Within r2SCAN+D3(BJ), GaRbPH [No. 156] is found to have a hole mass (harmonic mean over directions) of 1.053 m_e.
The (001) surface of GaCo₄Se₈ [No. 216] (thickness t = 15.0 Å) was studied in HSEsol, where its calculated band gap equals 0.00 eV.
Within r²SCAN, the Ag_Ru defect in NiCoRuV [No. 47] (25% Ag substitution) (remark: doubtful) is found to have a lattice constant a of 3.639 Å, a lattice constant b of 3.642 Å, a lattice constant c of 3.668 Å, a mean distance from the doped site to its 12 nearest neighbours of 2.627 Å and a change in volume per atom of 1.894 %.
The (110) surface of LaScAgGa [F-43m] (7.6 Å film) was studied in HSE06, where its density of states within about 0.2 eV of the Fermi level equals 0.662 states/eV per atom.
Within optB88-vdW, Ca substituting for In in L12 Pt3In [Pm-3m] (1 in 8) is found to have a density of states within about 0.4 eV of the Fermi level of 0.724 states/eV per atom.
Within vdW-DF2, the Ni_Cr defect in CrRb₂H₅ [No. 123] (substitution level 1/4) (remark: not the ground state) is found to have a substitution energy of 0.10 eV.
The W_Se defect (site 1 of 3) in HfSe₃ [No. 11] (substitution level 1/24) was studied in OFR2, where its calculated gap between filled and empty levels equals 0.000 eV.
Within HSEsol, WCoP₂ [No. 194] is found to have a calculated band gap of 0.00 eV.
Pd₆YSb [No. 123] was studied in BEEF-vdW, where its density of states within about 0.4 eV of the Fermi level equals 0.476 states/eV per atom.
Within r²SCAN, the Se_O defect (5-fold site) in Sr2PbO4-type SnCd₂O₄ (substitution level 1/16) is found to have a substitution energy of 3.23 eV.
Within r²SCAN, the In_Pd[0] defect (site 3 of 5) in InPd₁₄Zr [No. 123] (supercell size: 32 atoms, reference: pure elements) is found to have a defect formation energy of -1.83 eV.
NbHfCS [No. 187] was studied in HISS, where its calculated band gap equals 0.00 eV.
The (010) surface of Pd₄Pt₅ [No. 71] (thickness t = 4.1 Å) was studied in r²SCAN, where its surface energy equals 2.14 J/m².
The Mg_Ti defect in W₇Ti [No. 229] (substitution level 1/4) was studied in r2SCAN+SOC (remark: doubtful: it includes the strain energy of another functional's geometry), where its substitution energy equals 2.68 eV.
The Hf_Ti defect (next to 6 Al, 2 Cu and 4 Ti) in Al₅CuTi₆ [No. 65] (substitution level 1/18) was studied in PET-OMAD-S (machine-learned potential), where its substitution energy equals 0.19 eV.
The Co_Cu defect in Al₆CuIr [No. 123] (substitution level 1/4) was studied in PBEsol, where its density of states within about 0.4 eV of the Fermi level equals 0.403 states/eV per atom.
Within HSE06, In₂Rb₂Se₃S [No. 6] is found to have a volume of 28.0 Å³ per atom.
K₂TeBr₄I₂ [No. 12] was studied in PET-OMAD-S+D3(BJ) (machine-learned potential), where its volume equals 33.1 Å³ per atom.
The Ge_Nb defect in monoclinic fergusonite NbLuO₄ (substitution level 1/4) was studied in r²SCAN, where its lattice constant a equals 7.351 Å, its lattice constant b equals 10.78 Å, its lattice constant c equals 5.164 Å, its mean distance from the doped site to its 4 nearest neighbours equals 1.782 Å and its change in volume per atom equals -1.091 %.
Within HISS, the (010) surface of Hg₃STe₂ [No. 36] (thickness t = 3.8 Å) is found to have an electron affinity of 3.91 eV.
Within r2SCAN+rVV10, the (112̄0) surface of AlCo [No. 156] (thickness t = 8.0 Å) (remark: doubtful: it includes the strain energy of another functional's geometry) is found to have a surface energy of 1.87 J/m².
Within r²SCAN, P substituting for B in Mg3BN3 [P4/mmm] (1 in 8) is found to have a substitution energy of 2.24 eV.
The Zn_Si defect in GaRh₂CaSi [No. 107] (substitution level 1/5) was studied in r²SCAN, where its lattice constant a equals 4.186 Å, its lattice constant c equals 9.987 Å, its mean distance from the doped site to its 5 nearest neighbours equals 2.492 Å and its change in volume per atom equals 0.756 %.
The v_S[0] defect (next to 2 Sn and 1 Ti) in PtSn₂TiS₈ [No. 10] (supercell size: 24 atoms, reference: pure elements) was studied in SevenNet-0 (machine-learned potential) (remark: doubtful: it includes the strain energy of another functional's geometry), where its defect formation energy equals 1.08 eV.